Computed values

Formula & Symmetry & Case & Method & Remark & Result & experiment \\
\hline
C40 CrSi$_{2}$ & P6$_{2}$22 & - & B1WC & - & calculated largest E$_{g}$ near the Fermi energy 1.403 eV; calculated ε(lowest unoccupied) − ε(highest occupied) 1.403 eV & band gap = 0.35 eV (C40, single crystal) \\
Ga$_{2}$Ru$_{3}$Mg$_{3}$B & P$\bar{6}$2m & B$_{Ru}^{×}$, pure-element reservoirs, 27-atom supercell & GGA-PBEsol & - & E$_{f}$ 1.17 eV & - \\
RuSrO$_{3}$ & I4/mcm & Al$_{Ru}$, doped with 25% aluminum & r2SCAN meta-GGA & - & electronic density of states near the Fermi level (within about 0.4 eV) 0.173 states/eV per atom; degree of spin polarisation around E$_{F}$ -69.54 %; total spin moment per cell 7 μ_B; highest spin magnetic moment among all atomic sites 1.466 μ_B & - \\
ZnMgHg$_{2}$Cd$_{4}$Te$_{8}$ & P1 & - & vdW-DF3-opt1 & - & volume 33.8 Å3/atom & - \\
Na$_{2}$HOBr & P2$_{1}$/m & Li$_{i}^{×}$, 30-atom simulation cell & WC & - & calculated largest E$_{g}$ near the Fermi energy 3.411 eV; calculated ε(lowest unoccupied) − ε(highest occupied) 0.000 eV & - \\
BiNa$_{2}$Fr(010) surface & Pmmn & slab thickness = 7.6 Å & r2SCAN meta-GGA & doubtful & nearest-neighbor distance averaged over all atoms 3.368 Å & - \\
AlRu$_{6}$Zr$_{5}$ & Immm & Ru$_{Zr}^{×}$ (site 3 of 3), 24-atom simulation cell & r2SCAN meta-GGA & - & mean radial shift ⟨Δr⟩ of the defect's first neighbours (negative if inward) 0.022 Å; maximum atomic displacement in the host lattice 0.116 Å & - \\
AlY$_{2}$CaO & P4/mmm & - & r2SCAN meta-GGA & - & a-axis length 4.750 Å; lattice constant c 4.712 Å & - \\
Li2CaI4 & C2/m & (110) surface, 8.6 Å film & HSE06 hybrid DFT & - & surface energy γ 0.16 J/m^2 & - \\
AmP(001) surface & Fm$\bar{3}$m & slab thickness = 14.0 Å & PBEsol+SOC & - & net magnetization 2.82 μB per atom & - \\
In$_{4}$Ca$_{9}$ & I4/m & - & DFT-LDA & - & calculated electronic band gap 0.00 eV & - \\
thortveitite (Sc2Si2O7) & C2/m & Ta substituting for Sc, 1 in 6 & r2SCAN meta-GGA & doubtful & highest spin magnetic moment among all atomic sites 0.979 μ_B & - \\